Crystal & Space group & System & Theory & Result \\
\hline
RhY3O & Pnma & - & PBEsol & ρ_ph(300 K) along the most conductive axis 160.06 μΩ-cm; electrical resistivity anisotropy ratio (max/min) 1.18; phonon contribution to the electrical resistivity at 77 K (Ziman formula) 32.91 μΩ-cm; phonon-limited (1/ρ)(dρ/dT) at room temperature 0.354 % per K; τ_Drude(300 K) 7.2 fs; plasma frequency (PBEsol) 1.96 eV \\
La3Ni2C3 & Imm2 & - & a learned potential, on a structure that the potential relaxed and DFT didn't & V_MLIP (MLIP-relaxed geometry, not DFT-relaxed) 18.08 Å3/atom; ΔE_f with both energy and relaxation from an ML potential instead of DFT -0.104 eV per atom; energy relative to competing phases from a machine-learning potential, on a geometry optimized with the potential but not with DFT 208 meV atom⁻¹ \\
FePaSb & F-43m & - & HSE06 & theoretical electronic band gap 0.13 eV \\
MoTaCuO6 & P2_1 & - & r2SCAN & volume per atom 11.8 Å3/atom \\
InCsSb2As2 & C2 & temperature: 600, bands: hse06, carriers: electrons, doping: 19 & r²SCAN's bands fitted to HSE06's (with spin-orbit coupling) & input bandgap (HSE06+SOC) 1.54 eV \\
Y3Te4(100) slab & Pm-3m & - & r²SCAN+rVV10 & E_surf 0.56 J/m2 \\
OsReTi2 & Fm-3m & - & PBEsol & bulk modulus B 258 GPa \\
BeVSi & P6_3/mmc & - & r2SCAN & formation energy from the elements -0.28 eV per atom \\
BeMnB3 & Cm & - & r2SCAN & formation energy from the elements -0.16 eV per atom \\
TaTi3N4 & Pm-3m & - & the Boltzmann equation for a metal (on r²SCAN's electron-phonon coupling, with PBEsol's spin-orbit correction) & electron MFP at room temperature (r²SCAN, incl. SOC correction if any) 2.4 nm; electron-phonon resistivity ρ_e-ph at room temperature 23.84 μΩ-cm; r2SCAN resistivity of a square wire of width 8 nm at room temperature, including any spin-orbit correction 28.1 μΩ-cm; electron transport relaxation time τ_tr at room temperature (Drude model, r2SCAN, incl. any SOC correction) 2.8 fs; resistivity along the most resistive direction divided by that along the least resistive (r²SCAN, any spin-orbit correction included) 1.00; electrical resistivity due to phonon scattering at room temperature in the direction of highest conductivity (r²SCAN plus any spin-orbit coupling correction) 23.84 μΩ-cm \\
Ga3Pd2Y & P6/mmm & - & r2SCAN & G-modulus 61 GPa; Young's modulus 158 GPa \\
spinel Co3Se4 & - & - & HSE06 & theoretical minimum direct energy gap 1.81 eV \\
TiPt2O6 & P2_12_12 & - & r²SCAN+U & formation energy from the elements -1.56 eV per atom \\
HgBe2Te3 & Imm2 & (312) surface & r2SCAN & E_surf 0.29 J/m2 \\
AgK3O & Pm-3m & - & r2SCAN & G-modulus 12 GPa; Young's modulus 30 GPa \\
CdCuO2 & P4/mmm & - & r²SCAN+U & formation energy from the elements -0.94 eV per atom \\